First-principles data

1. bare Mo(110), tricarbonyl(cycloheptatriene)molybdenum adsorbed on a full inhibitor layer of bis(dimethylamino)dimethylsilane (bound by SiMe2(NMe2)2 → SiC6H17N2* + ½ H2; 2.0 per nm²), 1.54 nm² cell: r2SCAN+rVV10 (remark: it binds more strongly between the inhibitors) shortest distance from the molecule's O to an inhibitor's H 2.41 Å, height of the precursor's Mo above the undisturbed layer's top heavy atom 2.0 Å, net Bader charge of the adsorbed molecule -0.38 e
2. TiN (100), bare, tricarbonyl(trimethylenemethane)ruthenium adsorbed on a full inhibitor layer of 1-hexyne (bound by BuCCH → C6H9* + ½ H2; 5.6 per nm²), 1.78 nm² cell: r2SCAN+rVV10 (remark: its electronic state is in doubt) shortest distance from the molecule's O to an inhibitor's H 2.57 Å, height of the precursor's Ru above the undisturbed layer's top heavy atom 3.3 Å, net Bader charge of the adsorbed molecule -0.01 e
3. clean (110) facet of W, Mo(CO)6 adsorbed on a full inhibitor layer of pyrrole (bound by pyrrole → C4H4N* + ½ H2; 4.7 per nm²), 1.48 nm² cell: r2SCAN+rVV10 shortest distance from the molecule's O to an inhibitor's H 2.44 Å, height of the precursor's Mo above the undisturbed layer's top heavy atom 1.8 Å, net Bader charge of the adsorbed molecule -0.05 e
4. bare Cu(111), tricarbonyl(trimethylenemethane)ruthenium adsorbed on a full inhibitor layer of 1,3-dimethylimidazol-2-ylidene (bound by IMe → C5H7N2* + ½ H2; 3.4 per nm²), less one molecule per cell,, 1.48 nm² cell: r2SCAN+rVV10 shortest distance from the molecule's O to an inhibitor's H 2.48 Å, height of the precursor's Ru above the undisturbed layer's top heavy atom 1.5 Å, net Bader charge of the adsorbed molecule -0.04 e
5. clean (0001) facet of Ru, MoO2Cl2 adsorbed on a full inhibitor layer of 3-hexyne (bound by hexyne → C6H9* + ½ H2; 3.2 per nm²), 1.57 nm² cell: r2SCAN+rVV10 shortest distance from the molecule's O to an inhibitor's H 2.49 Å, height of the precursor's Mo above the undisturbed layer's top heavy atom 2.2 Å, net Bader charge of the adsorbed molecule -0.38 e